Simulation summary

Au3Pd2 (space group I4/mmm) by PBEsol → formation energy -0.1 eV/atom